Calculated properties

With DFT-LDA, we obtain for V<sub>2</sub>CrCo<sub>9</sub> (P4/mmm) a density of states within about 0.4 eV of the Fermi level of 1.112 states/eV per atom.
Calculations on ZnY<sub>2</sub>Pd<sub>3</sub> (P4/mmm) with r2SCAN meta-GGA yield a density of 8.208 g/cm³.
With HSE06 hybrid DFT, we obtain for TiNb<sub>3</sub>W<sub>3</sub>Al (R3) (-0.75% uniaxial strain along [11-20]) a volume of 16.4 Å³/atom.
Calculations on a two-dimensional crystal of CuCl<sub>2</sub> (+1.2% uniaxial strain in its plane, at right angles to a shortest lattice vector) with DFT-LDA (remark: doubtful) yield a work function of 6.76 eV.
Calculations on TiCoNiAl (P4<sub>2</sub>22) with GGA-PBEsol yield a volume of 12.2 Å³/atom.
Calculations on ZnSnAsP (I2<sub>1</sub>2<sub>1</sub>2<sub>1</sub>) with GLLB-SC yield a mean electron mass of 0.05 m_e.
Calculations on Pt7Ag4 (C2/m) with GGA-PBEsol yield an energy of formation of -0.01 eV/atom.
With r2SCAN meta-GGA, we obtain for ordered Hf<sub>1.5</sub>Ti<sub>0.5</sub>Pt<sub>3</sub> (Amm2) (-1% biaxial strain in the (001) plane) a density of states within about 0.2 eV of the Fermi level of 0.482 states/eV per atom, an energy relative to the unstrained cell of 3.935 meV/atom and a mean in-plane stress, positive in tension of -3.648 GPa.
With r2SCAN+rVV10, we obtain for Hf3SnSe7Te (P3m1) a lattice constant a of 3.794 Å, a lattice constant c of 25.32 Å, a density of 7.020 g/cm³, a mean distance to the nearest neighbour of 2.699 Å, a shortest distance from Se to its first shell of neighbours of 2.674 Å and a longest distance from Se to its first shell of neighbours of 2.705 Å.
With SevenNet-0+D3(BJ) (machine-learned potential), we obtain for Cs3RbSe2 (I-42d) a shear modulus (Hill average) of 4.80 GPa, a Young's modulus (Hill average) of 12.90 GPa, a highest zone-centre vibration of the computed cell of 92.14 cm⁻¹, an energy relative to the P-4m2 order of -0.898 meV/atom, a Poisson's ratio (Hill average) of 0.344 and a longitudinal speed of sound in a polycrystal of 2.329 km/s.
With SevenNet-0 (machine-learned potential), we obtain for SrCd2As2 (P-3m1) (+0.8% uniaxial strain along [0001]) a volume of 26.8 Å³/atom.
With r2SCAN meta-GGA, we obtain for TiCrAs (P-62m) a volume of 13.9 Å³/atom.